Computed values

## amorphous Ga-Zn-O with Ga:Zn = 1:5, O vacancy (charge +1; the missing O was bonded to 4 Zn; nearest metals Zn at 1.8 Å, Zn at 2.3 Å, Zn at 2.5 Å, Zn at 2.7 Å and Zn at 3.1 Å)
LAK on r²SCAN geometries results
remark: not checked against measurements; a learned potential made the glass; it may ionize in a larger cell; this form is never the stable one in HSE06
In, Ga and H hyperfine-induced ESR width (SD of the full spectrum about its centre): 4.1 mT
standard deviation of the complete electron paramagnetic resonance line shape from hyperfine coupling to all indium, gallium and hydrogen nuclei but the single largest contributor: 2.3 mT
spin delocalization (participation ratio, fraction of the ~150-atom cell): 0.053

## zinc-blende GeSi (F-43m), C on Si's site, ordered model, neutral, 1e20 defects/cm³
HSE06 (partly with r²SCAN force constants) + T-matrix and Boltzmann transport results
remark: the same calculation in r2SCAN missed its lab check; the real, disordered material conducts heat much less well
lattice thermal conductivity suppression (1 − κL/κL,0) at 300 K: 30 %
1/κ_defective − 1/κ_pristine at 300 K: 3.2 m K/kW

## (2×2) phase of fcc-site O on Ir(111) at 1/4 ML coverage, surface Ir atom (bonded to 9 Ir, and to N of the adsorbate; 1.0 Å below the adsorbate-free surface's top heavy atom; one of 2 alike) beside intact adsorbed Hf(NMe2)4, surface coverage 0.98 nm⁻²
r²SCAN on r²SCAN+rVV10 geometries results
Bader charge on Ir in the ground state: 0.16 e
final-state partial charge on Ir from Bader analysis, including the charge of the core hole: -0.01 e

## bare Cu(111) slab, As atom (bonded to 3 Cu of the surface) of reacted AsCl3 (split into As (on Cu) and 3 × Cl (on Cu)), surface coverage 1.14 nm⁻²
r²SCAN ΔSCF on r²SCAN+rVV10 geometries results
remark: not checked against measurements; other products may be lower
XPS chemical shift of As 3d5/2 vs. As bonded to 3 Cl in AsCl3(g) (adsorbate-free surface work function added): -6.69 eV
initial-state As 3d5/2 binding energy shift (vs. As bound to 3 Cl in gaseous AsCl3, work function of the adsorbate-free surface added): -2.83 eV
core-hole relaxation component of the arsenic 3d5/2 binding energy shift relative to As bonded to 3 Cl in an isolated AsCl3 molecule, vacuum-aligned by adding the work function of the adsorbate-free slab: -3.86 eV

## gas-phase reaction Ir(acac)(cod) → Ir(CH3)(cod) + CH3C(O)CHCO, acac: acetylacetonate, cod: 1,5-cyclooctadiene
ωB97M-V//PBE0-D3(BJ) results
remark: this method missed its lab check on main-group barriers; the saddle lies below the separated products; a bond opens before this saddle, over an unknown barrier
activation enthalpy at 298 K (one step): 180.7 kJ/mol

## hydrogenated amorphous silicon carbide (a-SiC:H, 42 at.% H, Si40C44H60 cell), reaction Si-C + HF → Si-F + H-C of one molecule with one Si-C bond, at a representative 1.89 Å Si–C bond, with the attacked Si coordinated by 4 C, and the leaving C by 2 H and 2 Si at 105°, 107° and 115° to that bond
PBE0-D3(BJ) on r²SCAN+rVV10 geometries results
remark: barely checked against measurements; the glass is a bond-switching model; probably about 0.2 eV too low, to judge by coupled cluster on molecules; the highest of 2 saddles; a higher saddle may lie on the way
saddle-point energy (isolated molecule + pristine glass taken as zero): 2.14 eV
ETS − E(lowest state of the molecule beside the bond): 2.37 eV

## amorphous SiO2 with 4.1 OH per nm², inhibitor layer of HCOOH (bound by HCOOH + OH* → CHO2* + H2O), 1.45 nm² cell
r²SCAN+rVV10 results
remark: this method missed its lab check on layers' densities and losses; one patch of a glass that a learned potential made; the full layer is unfavourable at 200 °C and 100 Pa; the slab has a lower form
saturation coverage θ_sat (filled until no sites remain or further molecules gain over 0.6 eV less than the first): 4.1 molecules per nm²

## 1T-hafnium disulfide (P-3m1, #164), Hf-site Ru
hybrid DFT (HSE06) results
0–0 transition energy for electron capture starting from charge state 0: 1.24 eV
Franck-Condon shift dFC for capture of an electron by a center of charge 0: 0.33 eV
mean phonon energy Eph for capture of an electron by the 0 charge state: 31 meV
Huang–Rhys factor S (lower bound, electron capture, q = 0): 10.8
configuration-coordinate crossing-point barrier for electron capture by the 0 charge state: 0.62 eV
emission peak energy for radiative electron capture in charge state 0: 0.91 eV

## amorphous In-Ga-Zn-O (In:Ga:Zn = 4:2:3), O atom (bonded to 3 In; 3.65 Å from the defect) at an O vacancy (charge +2; the missing O was bonded to 1 In, 1 Ga and 1 Zn; nearest metals Zn at 2.1 Å, Ga at 2.4 Å, In at 2.5 Å, In at 3.0 Å and Zn at 3.0 Å)
LAK on r²SCAN geometries results
remark: such values missed their lab check; a learned potential made the glass
¹⁷O quadrupolar coupling constant C_Q: 3.72 MHz

## gas-phase dissociative ionization e⁻ + SiMe2(SiMe3) → SiMe(SiMe3) + CH3⁺ + 2 e⁻
r²SCAN-D4//ωB97X-D3(BJ) results
remark: not checked against measurements
thermochemical reaction threshold ΔE(0 K): 13.19 eV

## the reaction acac* → CH3CCHC(CH3)O* + O* on Co/Si-terminated CoSi(100), acac: acetylacetonate
r²SCAN+rVV10//rev-vdW-DF2 results
remark: not checked against measurements; the slab's lower magnetic state isn't used
ΔE of reaction with adsorbates at infinite separation: -0.11 eV

## gaseous GeH3(NEt2)
PBE0-D3(BJ) results
min. d(Ge-H) (central atom–ligand): 1.527 Å
longest center-to-ligand Ge-H distance: 1.540 Å
Ge-N bond distance, center to ligand: 1.840 Å
q_IAO of the central Ge: 0.60 e
Bader partial charge on the Ge centre: 1.59 e

## Ge1 Ir1 Ti1 (Pnma, #62), r2SCAN-relaxed structure, b < a < c
LAK + Boltzmann transport with a constant mean free path results
remark: the same calculation in r2SCAN missed its lab check
effective carrier density derived from the magnitude of the averaged Hall coefficient at 295 K: 12.2 ×10²² cm⁻³
295 K Hall mobility per nm of MFP: 0.299 cm²/Vs

## the reaction H2* → 2 H* on Mo(321) precovered with 16.2 Si per nm², 1.11 nm² cell
rev-vdW-DF2 results
remark: this method missed its lab check on clean surfaces' barriers
forward barrier Ea,fwd, referenced to the adsorbed reactant: 0.71 eV
Ea,rev (from separately adsorbed products): 0.97 eV
transition-state energy relative to the gas-phase reactant: 0.63 eV

## surface reaction NiF(ads) → Ni(ads) + F(ads) on Ni/Si-terminated NiSi(111)
RPBE//rev-vdW-DF2 results
remark: this method puts whole depositions too far uphill; a bond is so stretched that an adsorbate may be little more than its pieces
ΔE of reaction with adsorbates at infinite separation: -1.00 eV

## the reaction Ni(EtCp)2(g) + 4 SiH3Cl(g) → NiSi2(s) + 2 cyclo[C(CCH2)CHCHCHCH](g) + 2 SiCl2(g) + 9 H2(g)
RPBE//rev-vdW-DF2 results
remark: this method missed its lab check, putting depositions too far uphill
reaction energy from total electronic energies: 6.28 eV
Gibbs reaction energy at 200 °C, all gases at 1 bar each: 0.41 eV
Gibbs reaction energy at 300 °C, all gases at 1 bar each: -0.59 eV
Gibbs reaction energy at 400 °C, all gases at 1 bar each: -1.61 eV